First-principles data

Within rev-vdW-DF2, C49-TiSi2(021), Si-terminated, with one Si at 5.4 Å depth replaced by Ge (axes a < c < b) (remark: this method missed its lab check on pure metals; the real surface would probably be partly covered by its own adatoms) is found to have a substitution energy (Ge taken from solid Ge, Si returned to solid Si) of 0.26 eV.
Within r²SCAN+rVV10 on rescaled rev-vdW-DF2 geometries, Rh-substituted PtSi(011) (Si-terminated, one Si → Rh, site depth 3.1 Å) (axes b < a < c) (remark: the same calculation in rev-vdW-DF2 missed its lab check on pure metals) is found to have a substitution energy (Rh taken from solid Rh, Si returned to solid Si) of 1.47 eV and a segregation energy (from the like site 5.1 Å deep, negative if this site is favored) of -0.20 eV.
Within r²SCAN+rVV10 on rescaled rev-vdW-DF2 geometries, Ga substituting for one Ni atom at a depth of 0.1 Å in Ni/Si-terminated NiSi(010) (axes b < a < c, Ga relaxes off the site) (remark: the same calculation in rev-vdW-DF2 missed its lab check on pure metals) is found to have a substitution energy (Ga taken from gaseous GaH3 minus 3/2 H2, Ni returned to ferromagnetic solid Ni) of -1.20 eV and a segregation energy (from the like site 5.0 Å deep, negative if this site is favored) of -2.17 eV.
Within rev-vdW-DF2, one Rh atom filling a monovacancy 0.7 Å beneath the Ru(10-10) surface (remark: this method missed its lab check on pure metals) is found to have a substitution energy (Rh taken from solid Rh, Ru returned to solid Ru) of -0.15 eV and a segregation energy (from the like site 4.6 Å deep, negative if this site is favored) of -0.09 eV.
one Nb atom filling a monovacancy 5.2 Å beneath the Rh(110) surface was studied in rev-vdW-DF2 (remark: this method missed its lab check on pure metals), where its substitution energy (Nb taken from solid Nb, Rh returned to solid Rh) equals -1.89 eV.
Within r2SCAN meta-GGA, substitutional Re on the Ir site in amorphous Ir45Ta55 (mean over sites) (remark: not checked against measurements; a learned potential made the glass; only 2 sites gave a value) is found to have a substitution energy (against bulk Re and bulk Ir) of 1.01 eV.
Ag on Ta's site in amorphous Ni50Ta50 (mean over sites) was studied in RPBE on r²SCAN geometries (remark: not checked against measurements; a learned potential made the glass; only 2 sites gave a value), where its substitution energy (against bulk Ag and bulk Ta) equals 0.87 eV.
one Ir atom replacing one Al atom 2.3 Å under the Al-terminated (001) face of theta-phase CuAl2 was studied in r²SCAN+rVV10 on rescaled rev-vdW-DF2 geometries (remark: the same calculation in rev-vdW-DF2 missed its lab check on pure metals), where its substitution energy (Ir taken from solid Ir, Al returned to solid Al) equals -0.77 eV and its segregation energy (from the like site 4.7 Å deep, negative if this site is favored) equals -0.03 eV.